Computed values

SnP2Se3S3 (space group R3) | DD-r2SCANH with spin-orbit coupling | excess of the least direct gap over the band gap by DD-r2SCANH: 0.06 eV
HgTe2 (space group P3221) | HSE06 hybrid DFT | computed least direct gap: 1.43 eV
Hg3Ag2Ge3S6 (space group I-4m2) | r2SCAN+rVV10, for the best-conducting or the mean polarisation (remark: above a zero of ε1 at 2.09 eV that is too damped to count) | energy of the lowest plasmon for the best-conducting or the mean polarisation: 15.37 eV
Ba3Al2Ge4 (space group C2/m) | r2SCAN meta-GGA | volume: 28 Å³/atom
demicheleite-(I) (bismuth sulfoiodide) | r2SCAN meta-GGA | bulk modulus: 15 GPa
NbRe4N3 (space group P-6m2) | r2SCAN meta-GGA | formation energy: -0.4 eV/atom
GaV6Si (space group Pm-3) | DFT (PBEsol) | bulk modulus: 196 GPa
ScAsO4 (space group Cmcm) | HSE06 hybrid DFT | computed least direct gap: 5.19 eV
Pd9Sr2Sb3 (space group C2/c) | r2SCAN, with independent particles | film's extinction coefficient k at 365 nm: 2.14 | film's refractive index n at 365 nm: 1.83
V2Ta3SiC (space group Fd-3m) | DFT (PBEsol) | magnetic moment: 0.0 μB/atom
Bi2Ba4O (space group I4mm) | r2SCAN+rVV10 | shear modulus: 20 GPa | Young's modulus: 50 GPa
Ir3Sn2Bi (space group P-62m) | r2SCAN meta-GGA | volume: 20 Å³/atom
Ba2SbBr (space group Fd-3m) | r2SCAN+rVV10 | bulk modulus: 24 GPa
2H-molybdenum diselenide | optB86b-vdW | magnetic moment: 0.0 μB/atom
Co2CaO4 (space group P21/m) | r2SCAN meta-GGA | magnetic moment: 0.0 μB/atom
Nb2Zr (space group P4/nmm) | r2SCAN+D4 | formation energy: 0.1 eV/atom
Ti16La2Ba13O48 (space group R3m) | r2SCAN meta-GGA | formation energy: -3.4 eV/atom
Al4Be2Fe (space group Cmmm) | r2SCAN meta-GGA | formation energy: -0.1 eV/atom
ReDy6O12 (space group P21/c), temperature: 300 | Boltzmann equation in r2SCAN | mean width of the phonons, as a share of their frequency, in r2SCAN at 300 K: 3.9 % | share of the lattice thermal conductivity that is tunnelling between modes at 300 K by the Boltzmann equation in r2SCAN: 50.03 %
half-Heusler MgNaP | TASK | computed excess of the least direct gap over the band gap in TASK: 0.67 eV
Sc2NiAl (space group P4/mmm) | r2SCAN meta-GGA | bulk modulus: 94 GPa
Zn2BaAs2 (012) (space group Pnma) | r2SCAN+rVV10 | surface energy: 0.8 J/m2
Al3LiP2S2 (space group P-4m2) | DD-RSH-CAM | computed band gap: 3.4 eV
Be2NiCo (111) (space group P4/mmm), spin polarization neglected | r2SCAN meta-GGA | surface energy: 3.0 J/m2
GaSiAsSe (space group P-6m2) | r2SCAN+D4 | formation energy: -0.4 eV/atom
Hf2KSbSe6 (space group P-31m) | r2SCAN meta-GGA | density: 5.20 g/cm³ | energy above competing phases: -13 meV/atom | cohesive energy: 4.40 eV/atom
Fe2Lu2LiNaH12 (space group P-4m2), temperature: 300 | Boltzmann equation in PET-MAD, on a structure that the potential relaxed and DFT didn't | mean lattice thermal conductivity at 300 K by the Boltzmann equation in a learned potential: 5.10 W/(m K) | lattice thermal conductivity in its best direction at 300 K by the Boltzmann equation in a learned potential: 5.29 W/(m K) | lattice thermal conductivity in its worst direction at 300 K by the Boltzmann equation in a learned potential: 4.74 W/(m K) | ratio of the best direction's lattice thermal conductivity to the worst's at 300 K by the Boltzmann equation in a learned potential: 1.12 | mean lattice thermal conductivity with one isotope of each element at 300 K by the Boltzmann equation in a learned potential: 5.13 W/(m K) | mean width of the phonons, as a share of their frequency, at 300 K by the Boltzmann equation in a learned potential: 2.60 %
SnNa3Cl7 (space group Cm) | DD-r2SCANH with spin-orbit coupling | excess of the least direct gap over the band gap by DD-r2SCANH: 0.01 eV
Cu2Au (space group Cmmm) | r2SCAN meta-GGA | spin polarisation of the current, negative for the minority spin: 0.00 % | lowest plasma frequency of any direction: 7.54 eV | highest plasma frequency of any direction: 8.19 eV | resistivity times mean free path: 9.2 10⁻¹⁶ Ω m² | resistivity times mean free path, along the best axis: 8.4 10⁻¹⁶ Ω m² | resistivity times mean free path, along the worst axis: 9.7 10⁻¹⁶ Ω m²
BeZnTe2 (space group I-42d) | r2SCAN meta-GGA | formation energy: -0.5 eV/atom
CdCu2GeTeSe3 (space group Cm) | r2SCAN+rVV10 | formation energy: -0.3 eV/atom
V2Hg3O6 (space group P-1), carriers: electrons | HSE06 with spin-orbit coupling where it matters, at 300 K | density-of-states mass of the electrons in HSE06: 0.88 mₑ